{"formula": "Pt2Se3Te", "sg": "P3m1", "case": "-1% uniaxial strain along [1-100]", "xc": "optB88-vdW", "V/N [Å³/atom]": 23.1}
{"formula": "cubic Cd3Te2Cl2", "sg": "I213", "xc": "DFT (PBEsol)", "heat of formation [eV/atom]": -0.63}
{"formula": "orthorhombic Cu2ZnGeSe2Te2", "sg": "Fmm2", "xc": "optB86b-vdW", "average DOS within approximately ±0.2 eV of the Fermi level [states/eV per atom]": 0.116}
{"formula": "rhombohedral CuAl4InO8", "sg": "R3m", "case": "in the unit cell of CuAl4GaO8", "xc": "DFT (PBEsol)", "calculated E_g^dir [eV]": 0.582}
{"formula": "trigonal Zn3Zr2TiN6", "sg": "P31m", "xc": "DFT (r2SCAN)", "remark": "doubtful", "CBM effective mass [m0]": 1.57}
{"formula": "tetragonal PtFe2Pd", "sg": "P4/mmm", "xc": "PET-OMat-S (machine-learned potential)", "V/N [Å³/atom]": 13.9}
{"formula": "InGaSSe", "sg": "P3m1", "case": "-1.5% biaxial strain in the (0001) plane", "xc": "PET-OMAD-S+D3(BJ) (machine-learned potential)", "V/N [Å³/atom]": 22.9}
{"formula": "monoclinic CoInO4", "sg": "P21/c", "xc": "HISS", "net magnetization [μ_B/atom]": 0.33}